Computed values

Task: estimate the DFT-r2SCAN result for an O atom (bonded to 2 In and 2 Ga; to 1 In and 2 Ga without the defect; 3.17 Å from the defect) at an O vacancy holding two H (charge +2; as one H on metal and a hydroxyl; the missing O was bonded to 2 In and 2 Ga; nearest metals Ga at 1.8 Å, Ga at 1.9 Å, In at 2.7 Å, In at 3.2 Å and Ga at 3.5 Å) in amorphous ternary oxide containing indium and gallium in a mole ratio of 2 to 1 (remark: not checked against measurements; a learned potential made the glass; includes a lasting rearrangement of the glass; without the cell's charged background, about 0.2 eV higher per unit of positive charge; with the core hole its sign may differ).
Answer: initial-state O 1s core-level shift (CLS) from the mean O binding energy in the defect-free film 0.41 eV and initial-state O 1s core-level binding energy shift relative to the same atom in the defect-free structure 0.07 eV

Q: What does DFT-r2SCAN give for an O atom (bonded to 1 Ga and 3 Zn; 2.62 Å from the defect) at an O vacancy holding one H (charge -1; as H on metal; the missing O was bonded to 1 Ga and 3 Zn; nearest metals Zn at 1.7 Å, Ga at 1.9 Å, Zn at 1.9 Å, Zn at 2.0 Å and Zn at 3.5 Å) in amorphous ternary oxide containing gallium and zinc in a mole ratio of 1 to 2 (remark: not checked against measurements; a learned potential made the glass; it may ionize in a larger cell; metals trap two of the electrons, and in HSE06 such forms are almost never as stable as charge +1; without the cell's charged background, about 0.2 eV higher per unit of positive charge; with the core hole its sign may differ)?
A: The initial-state O 1s core-level shift (CLS) from the mean O binding energy in the defect-free film is -0.96 eV and the initial-state O 1s core-level binding energy shift relative to the same atom in the defect-free structure is -0.30 eV.

Task: estimate the DFT-r2SCAN result for an O atom (neighbours In at 2.04 Å (which has 4 O), In at 2.11 Å (6 O), In at 2.20 Å (5 O); 2.5 Å from the defect) at interstitial H (charge -1; as H on metal; nearest metals In at 1.8 Å, In at 1.8 Å, In at 3.2 Å, In at 3.5 Å and In at 3.6 Å) in amorphous ternary oxide containing indium and zinc in a mole ratio of 2 to 1 (remark: not checked against measurements; a learned potential made the glass; usually not the lowest form at this charge; includes a lasting rearrangement of the glass; without the cell's charged background, about 0.2 eV higher per unit of positive charge; with the core hole its sign may differ).
Answer: initial-state O 1s core-level shift (CLS) from the mean O binding energy in the defect-free film -0.46 eV and initial-state O 1s core-level binding energy shift relative to the same atom in the defect-free structure -0.50 eV

Q: What does DFT-r2SCAN give for an O atom (bonded to 2 In and 1 Ga; to 2 In and 2 Ga without the defect; 3.74 Å from the defect) at interstitial H (charge -1; as H on metal; nearest metals In at 1.8 Å, In at 2.0 Å, Ga at 3.1 Å, Ga at 3.5 Å and Ga at 3.7 Å) in amorphous ternary oxide containing indium and gallium in a mole ratio of 1 to 1 (remark: not checked against measurements; a learned potential made the glass; usually not the lowest form at this charge; without the cell's charged background, about 0.2 eV higher per unit of positive charge; with the core hole its sign may differ)?
A: The initial-state O 1s core-level shift (CLS) from the mean O binding energy in the defect-free film is 0.09 eV and the initial-state O 1s core-level binding energy shift relative to the same atom in the defect-free structure is -0.06 eV.

Task: estimate the DFT-r2SCAN result for an O atom (bonded to 3 In; 3.08 Å from the defect) at an O vacancy holding one H (charge -1; as H on metal; the missing O was bonded to 4 In; nearest metals In at 1.7 Å, In at 1.9 Å, In at 2.6 Å, In at 2.6 Å and In at 4.0 Å) in amorphous In-Ga-Zn oxide (In:Ga:Zn = 10:1:1) (remark: not checked against measurements; a learned potential made the glass; it may ionize in a larger cell; metals trap two of the electrons, and in HSE06 such forms are almost never as stable as charge +1; without the cell's charged background, about 0.2 eV higher per unit of positive charge; with the core hole its sign may differ).
Answer: initial-state O 1s core-level shift (CLS) from the mean O binding energy in the defect-free film -0.30 eV and initial-state O 1s core-level binding energy shift relative to the same atom in the defect-free structure -0.03 eV

Q: What does DFT-r2SCAN give for an O atom (bonded to 1 In, 1 Ga and 2 Zn; 2.72 Å from the defect) at an O vacancy with one H 2.5 Å away (charge +1; as H on metal; the missing O was bonded to 3 Ga; the metals nearest to the vacant site are Ga at 1.8 Å, Ga at 2.2 Å, Ga at 2.3 Å, Zn at 2.8 Å and Ga at 3.1 Å) in amorphous mixed oxide of indium, gallium and zinc in the atomic proportions 1:4:1 (remark: not checked against measurements; a learned potential made the glass; without the cell's charged background, about 0.2 eV higher per unit of positive charge; with the core hole its sign may differ)?
A: The initial-state O 1s core-level shift (CLS) from the mean O binding energy in the defect-free film is -0.17 eV and the initial-state O 1s core-level binding energy shift relative to the same atom in the defect-free structure is -0.37 eV.

Task: estimate the DFT-r2SCAN result for an O atom (bonded to 1 In, 1 Ga and 1 Zn; 3.14 Å from the defect) at an O vacancy (charge +2; the missing O was bonded to 1 In and 2 Ga; nearest metals In at 1.9 Å, Ga at 2.5 Å, Ga at 2.6 Å, Ga at 3.0 Å and Ga at 3.3 Å) in amorphous In-Ga-Zn oxide (In:Ga:Zn = 2:3:1) (remark: not checked against measurements; a learned potential made the glass; without the cell's charged background, about 0.2 eV higher per unit of positive charge; with the core hole its sign may differ).
Answer: initial-state O 1s core-level shift (CLS) from the mean O binding energy in the defect-free film 0.26 eV and initial-state O 1s core-level binding energy shift relative to the same atom in the defect-free structure -0.12 eV

Q: What does DFT-r2SCAN give for an O atom (bonded to 4 In; 3.72 Å from the defect) at interstitial H (charge -1; as H on metal; nearest metals In at 1.8 Å, In at 2.0 Å, Zn at 2.5 Å, Zn at 2.7 Å and In at 2.9 Å) in amorphous mixed oxide of indium, gallium and zinc in the atomic proportions 5:1:3 (remark: not checked against measurements; a learned potential made the glass; usually not the lowest form at this charge; without the cell's charged background, about 0.2 eV higher per unit of positive charge; with the core hole its sign may differ)?
A: The initial-state O 1s core-level shift (CLS) from the mean O binding energy in the defect-free film is -0.10 eV and the initial-state O 1s core-level binding energy shift relative to the same atom in the defect-free structure is -0.17 eV.

Task: estimate the DFT-r2SCAN result for an O atom (bonded to 4 In; to 3 In without the defect; 2.63 Å from the defect) at an O vacancy holding two H (charge 0; as two H on metals; the missing O was bonded to 3 In; nearest metals In at 2.0 Å, In at 2.1 Å, In at 2.2 Å, In at 3.3 Å and Zn at 3.3 Å) in amorphous ternary oxide containing indium and zinc in a mole ratio of 5 to 1 (remark: not checked against measurements; a learned potential made the glass; with the core hole its sign may differ).
Answer: initial-state O 1s core-level shift (CLS) from the mean O binding energy in the defect-free film 0.19 eV and initial-state O 1s core-level binding energy shift relative to the same atom in the defect-free structure -0.30 eV

Task: estimate the DFT-r2SCAN result for an O atom (bonded to 4 In; 3.95 Å from the defect) at interstitial H (charge -1; as a hydroxyl; nearest metals Ga at 2.5 Å, In at 2.6 Å, In at 2.6 Å, Ga at 2.6 Å and In at 3.1 Å) in amorphous mixed oxide of indium, gallium and zinc in the atomic proportions 3:1:1 (remark: not checked against measurements; a learned potential made the glass; metals trap two of the electrons, and in HSE06 such forms are almost never as stable as charge +1; without the cell's charged background, about 0.2 eV higher per unit of positive charge; with the core hole its sign may differ).
Answer: initial-state O 1s core-level shift (CLS) from the mean O binding energy in the defect-free film 0.38 eV and initial-state O 1s core-level binding energy shift relative to the same atom in the defect-free structure 0.38 eV

Task: estimate the DFT-r2SCAN result for an O atom (bonded to 3 In; 2.85 Å from the defect) at interstitial H (charge -1; as a hydroxyl; nearest metals In at 2.7 Å, In at 2.8 Å, In at 2.9 Å, In at 3.2 Å and In at 3.7 Å) in amorphous In2O3 (a-In2O3) (remark: not checked against measurements; a learned potential made the glass; metals trap two of the electrons, and in HSE06 such forms are almost never as stable as charge +1; without the cell's charged background, about 0.2 eV higher per unit of positive charge; with the core hole its sign may differ).
Answer: initial-state O 1s core-level shift (CLS) from the mean O binding energy in the defect-free film -0.57 eV and initial-state O 1s core-level binding energy shift relative to the same atom in the defect-free structure 0.13 eV

Q: What does DFT-r2SCAN give for an O atom (bonded to 4 Ga; 3.82 Å from the defect) at interstitial H (charge +1; as a hydroxyl; nearest metals Ga at 2.3 Å, Ga at 2.5 Å, In at 2.5 Å, Ga at 2.6 Å and Ga at 3.0 Å) in amorphous ternary oxide containing indium and gallium in a mole ratio of 1 to 5 (remark: not checked against measurements; a learned potential made the glass; without the cell's charged background, about 0.2 eV higher per unit of positive charge; with the core hole its sign may differ)?
A: The initial-state O 1s core-level shift (CLS) from the mean O binding energy in the defect-free film is 0.07 eV and the initial-state O 1s core-level binding energy shift relative to the same atom in the defect-free structure is 0.04 eV.

Task: estimate the DFT-r2SCAN result for an O atom (bonded to 2 Ga and 1 Zn; 2.79 Å from the defect) (the higher in shift of 2 such) at an O vacancy with one H 3.9 Å away (charge -1; as H on metal; the missing O was bonded to 3 Ga; the metals nearest to the vacant site are Ga at 1.3 Å, Ga at 1.5 Å, Zn at 1.8 Å, Zn at 3.2 Å and Zn at 3.3 Å) in amorphous ternary oxide containing gallium and zinc in a mole ratio of 1 to 1 (remark: not checked against measurements; a learned potential made the glass; metals trap two of the electrons; without the cell's charged background, about 0.2 eV higher per unit of positive charge; with the core hole its sign may differ).
Answer: initial-state O 1s core-level shift (CLS) from the mean O binding energy in the defect-free film -0.05 eV and initial-state O 1s core-level binding energy shift relative to the same atom in the defect-free structure -0.14 eV

Task: estimate the DFT-r2SCAN result for an O atom (neighbours Ga at 1.88 Å (which has 4 O), Zn at 1.98 Å (4 O), Zn at 2.15 Å (5 O), In at 2.23 Å (6 O)) in amorphous mixed oxide of indium, gallium and zinc in the atomic proportions 2:1:1 (sample 8, generated by quenching, no defect introduced) (remark: not checked against measurements; a learned potential made the glass).
Answer: initial-state O 1s core-level shift (CLS) from the mean O binding energy in the defect-free film -0.28 eV

Task: estimate the DFT-r2SCAN result for an O atom (bonded to 2 Ga and 1 Zn; 3.40 Å from the defect) at an O vacancy holding one H (charge +1; as H on metal; the missing O was bonded to 1 Ga and 2 Zn; nearest metals Ga at 1.9 Å, Zn at 1.9 Å, Zn at 2.5 Å, Ga at 3.3 Å and Zn at 3.4 Å) in amorphous mixed oxide of indium, gallium and zinc in the atomic proportions 1:1:2 (remark: not checked against measurements; a learned potential made the glass; without the cell's charged background, about 0.2 eV higher per unit of positive charge; with the core hole its sign may differ).
Answer: initial-state O 1s core-level shift (CLS) from the mean O binding energy in the defect-free film 0.89 eV and initial-state O 1s core-level binding energy shift relative to the same atom in the defect-free structure 0.56 eV

Q: What does DFT-r2SCAN give for an O atom (bonded to 3 Ga; to 3 Ga and 1 Zn without the defect; 2.67 Å from the defect) at an O vacancy (charge +2; the missing O was bonded to 3 Ga; nearest metals Ga at 2.1 Å, Ga at 2.1 Å, Ga at 2.6 Å, Ga at 2.8 Å and Zn at 2.9 Å) in amorphous Ga-Zn oxide (Ga:Zn = 2:1) (remark: not checked against measurements; a learned potential made the glass; without the cell's charged background, about 0.2 eV higher per unit of positive charge; with the core hole its sign may differ)?
A: The initial-state O 1s core-level shift (CLS) from the mean O binding energy in the defect-free film is 1.04 eV and the initial-state O 1s core-level binding energy shift relative to the same atom in the defect-free structure is -0.17 eV.

Q: What does DFT-r2SCAN give for an O atom (bonded to 3 Ga; 3.49 Å from the defect) at interstitial H (charge +1; as a hydroxyl; nearest metals Ga at 2.4 Å, Ga at 2.5 Å, Ga at 2.8 Å, Ga at 3.0 Å and Ga at 3.1 Å) in amorphous Ga2O3 (a-Ga2O3) (remark: not checked against measurements; a learned potential made the glass; includes a lasting rearrangement of the glass; without the cell's charged background, about 0.2 eV higher per unit of positive charge; with the core hole its sign may differ)?
A: The initial-state O 1s core-level shift (CLS) from the mean O binding energy in the defect-free film is 0.01 eV and the initial-state O 1s core-level binding energy shift relative to the same atom in the defect-free structure is -0.03 eV.

Task: estimate the DFT-r2SCAN result for an O atom (bonded to 3 Ga; to 3 Ga and 1 Zn without the defect; 2.09 Å from the defect) at an O vacancy (charge +2; the missing O was bonded to 3 Ga; nearest metals Ga at 1.8 Å, Ga at 2.4 Å, Ga at 2.6 Å, Ga at 2.9 Å and Ga at 3.3 Å) in amorphous ternary oxide containing gallium and zinc in a mole ratio of 5 to 1 (remark: not checked against measurements; a learned potential made the glass; includes a lasting rearrangement of the glass; without the cell's charged background, about 0.2 eV higher per unit of positive charge; with the core hole its sign may differ).
Answer: initial-state O 1s core-level shift (CLS) from the mean O binding energy in the defect-free film 0.28 eV and initial-state O 1s core-level binding energy shift relative to the same atom in the defect-free structure 0.40 eV

Q: What does DFT-r2SCAN give for an O atom (bonded to 3 In and 1 Ga; 3.28 Å from the defect) at an O vacancy (charge 0; the missing O was bonded to 2 In and 1 Ga; nearest metals In at 1.9 Å, In at 2.1 Å, Ga at 2.1 Å, In at 3.4 Å and In at 3.5 Å) in amorphous In-Ga oxide (In:Ga = 3:1) (remark: not checked against measurements; a learned potential made the glass; it may ionize in a larger cell; with the core hole its sign may differ)?
A: The initial-state O 1s core-level shift (CLS) from the mean O binding energy in the defect-free film is 0.19 eV and the initial-state O 1s core-level binding energy shift relative to the same atom in the defect-free structure is 0.20 eV.

Task: estimate the DFT-r2SCAN result for an O atom (bonded to 2 In and 2 Zn; 3.41 Å from the defect) at an O vacancy (charge 0; the missing O was bonded to 2 In and 2 Zn; nearest metals In at 1.6 Å, In at 1.9 Å, Zn at 2.3 Å, Zn at 2.7 Å and Zn at 2.9 Å) in amorphous In-Ga-Zn oxide (In:Ga:Zn = 5:1:6) (remark: not checked against measurements; a learned potential made the glass; with the core hole its sign may differ).
Answer: initial-state O 1s core-level shift (CLS) from the mean O binding energy in the defect-free film -0.09 eV and initial-state O 1s core-level binding energy shift relative to the same atom in the defect-free structure -0.05 eV

Q: What does DFT-r2SCAN give for an O atom (bonded to 2 Ga and 1 Zn; 1.97 Å from the defect) at an O vacancy (charge +2; the missing O was bonded to 1 Ga and 2 Zn; nearest metals Zn at 2.3 Å, Zn at 2.4 Å, Zn at 2.9 Å, Ga at 3.0 Å and Ga at 3.1 Å) in amorphous mixed oxide of indium, gallium and zinc in the atomic proportions 1:3:6 (remark: not checked against measurements; a learned potential made the glass; includes a lasting rearrangement of the glass; without the cell's charged background, about 0.2 eV higher per unit of positive charge; with the core hole its sign may differ)?
A: The initial-state O 1s core-level shift (CLS) from the mean O binding energy in the defect-free film is -0.14 eV and the initial-state O 1s core-level binding energy shift relative to the same atom in the defect-free structure is 0.19 eV.

Task: estimate the DFT-r2SCAN result for an O atom (of a hydroxyl; neighbours Ga at 1.98 Å (which has 3 O), Ga at 2.14 Å (5 O), In at 2.26 Å (5 O); H at 0.973 Å; 0.97 Å from the defect) at interstitial H (charge -1; as a hydroxyl; nearest metals Ga at 2.4 Å, Ga at 2.7 Å, Ga at 2.7 Å, Zn at 2.7 Å and Zn at 2.7 Å) in amorphous mixed oxide of indium, gallium and zinc in the atomic proportions 1:3:2 (remark: not checked against measurements; a learned potential made the glass; metals trap two of the electrons, and in HSE06 such forms are almost never as stable as charge +1; includes a lasting rearrangement of the glass; without the cell's charged background, about 0.2 eV higher per unit of positive charge; with the core hole its sign may differ).
Answer: initial-state O 1s core-level shift (CLS) from the mean O binding energy in the defect-free film 1.13 eV and initial-state O 1s core-level binding energy shift relative to the same atom in the defect-free structure 1.67 eV

Q: What does DFT-r2SCAN give for an O atom (bonded to 3 Ga; to 1 In and 2 Ga without the defect; 3.00 Å from the defect) at an O vacancy (charge 0; the missing O was bonded to 3 Ga; nearest metals Ga at 1.5 Å, Ga at 1.5 Å, Ga at 2.4 Å, Ga at 3.0 Å and Ga at 3.0 Å) in amorphous ternary oxide containing indium and gallium in a mole ratio of 1 to 2 (remark: not checked against measurements; a learned potential made the glass; with the core hole its sign may differ)?
A: The initial-state O 1s core-level shift (CLS) from the mean O binding energy in the defect-free film is -0.66 eV and the initial-state O 1s core-level binding energy shift relative to the same atom in the defect-free structure is 0.17 eV.

Task: estimate the DFT-r2SCAN result for an O atom (bonded to 2 In and 1 Zn; 2.72 Å from the defect) at an O vacancy holding one H (charge -1; as H on metal; the missing O was bonded to 3 In and 1 Zn; nearest metals In at 2.0 Å, In at 2.0 Å, Zn at 2.3 Å, In at 2.7 Å and Zn at 3.2 Å) in amorphous mixed oxide of indium, gallium and zinc in the atomic proportions 4:2:3 (remark: not checked against measurements; a learned potential made the glass; it may ionize in a larger cell; metals trap two of the electrons, and in HSE06 such forms are almost never as stable as charge +1; without the cell's charged background, about 0.2 eV higher per unit of positive charge; with the core hole its sign may differ).
Answer: initial-state O 1s core-level shift (CLS) from the mean O binding energy in the defect-free film -0.60 eV and initial-state O 1s core-level binding energy shift relative to the same atom in the defect-free structure -0.05 eV

Task: estimate the DFT-r2SCAN result for an O atom (bonded to 1 In and 2 Ga; 1.92 Å from the defect) at interstitial H (charge -1; as a hydroxyl; nearest metals Ga at 2.3 Å, Ga at 2.4 Å, In at 2.5 Å, Ga at 2.6 Å and In at 2.9 Å) in amorphous mixed oxide of indium, gallium and zinc in the atomic proportions 1:2:1 (remark: not checked against measurements; a learned potential made the glass; metals trap two of the electrons, and in HSE06 such forms are almost never as stable as charge +1; includes a lasting rearrangement of the glass; without the cell's charged background, about 0.2 eV higher per unit of positive charge; with the core hole its sign may differ).
Answer: initial-state O 1s core-level shift (CLS) from the mean O binding energy in the defect-free film -0.25 eV and initial-state O 1s core-level binding energy shift relative to the same atom in the defect-free structure -0.53 eV

Task: estimate the DFT-r2SCAN result for an O atom (bonded to 2 In and 2 Ga; 2.52 Å from the defect) at an O vacancy (charge +2; the missing O was bonded to 2 In and 1 Ga; nearest metals Ga at 2.1 Å, In at 2.4 Å, In at 2.4 Å, In at 3.5 Å and Ga at 3.7 Å) in amorphous mixed oxide of indium, gallium and zinc in the atomic proportions 3:2:1 (remark: not checked against measurements; a learned potential made the glass; without the cell's charged background, about 0.2 eV higher per unit of positive charge; with the core hole its sign may differ).
Answer: initial-state O 1s core-level shift (CLS) from the mean O binding energy in the defect-free film 0.53 eV and initial-state O 1s core-level binding energy shift relative to the same atom in the defect-free structure 0.71 eV

Q: What does DFT-r2SCAN give for an O atom (bonded to 4 Zn; 3.31 Å from the defect) at interstitial H (charge -1; as H on metal; nearest metals Zn at 1.7 Å, Zn at 1.7 Å, Zn at 2.6 Å, Zn at 2.7 Å and Zn at 2.9 Å) in amorphous In-Zn oxide (In:Zn = 1:2) (remark: not checked against measurements; a learned potential made the glass; usually not the lowest form at this charge; includes a lasting rearrangement of the glass; without the cell's charged background, about 0.2 eV higher per unit of positive charge; with the core hole its sign may differ)?
A: The initial-state O 1s core-level shift (CLS) from the mean O binding energy in the defect-free film is 0.21 eV and the initial-state O 1s core-level binding energy shift relative to the same atom in the defect-free structure is 0.09 eV.

Task: estimate the DFT-r2SCAN result for an O atom (bonded to 3 In and 1 Zn; 2.88 Å from the defect) at an O vacancy holding one H (charge -1; as H on metal; the missing O was bonded to 3 In and 1 Ga; nearest metals Ga at 1.8 Å, In at 2.2 Å, In at 2.4 Å, In at 2.5 Å and Ga at 3.4 Å) in amorphous mixed oxide of indium, gallium and zinc in the atomic proportions 2:1:2 (remark: not checked against measurements; a learned potential made the glass; it may ionize in a larger cell; metals trap two of the electrons, and in HSE06 such forms are almost never as stable as charge +1; without the cell's charged background, about 0.2 eV higher per unit of positive charge; with the core hole its sign may differ).
Answer: initial-state O 1s core-level shift (CLS) from the mean O binding energy in the defect-free film -0.11 eV and initial-state O 1s core-level binding energy shift relative to the same atom in the defect-free structure -0.23 eV